ScZrRuAl in F-43m by DFT-PBE -> volume per atom 18 Å³ per atom